amorphous SiO2 with a surface OH concentration of 4.1 per nm², reaction O-H* + SiMe3(NC4H8) → O-SiMe3* + pyrrolidine (first ligand exchange), 1.45 nm² simulation cell by HSE06-D3(BJ)//r²SCAN+rVV10 (remark: r2SCAN+rVV10 missed its lab check on barriers; a barrierless path may exist; one patch of a glass that a learned potential made; the saddle covers only part of the step) → barrier height with respect to an intermediate 0.53 eV, transition-state energy relative to the separated reactants -0.79 eV, E_a,rev (from adsorbed products) 1.19 eV, E_a,overall incl. desorption (largest energy increase from any state to a later one) 0.95 eV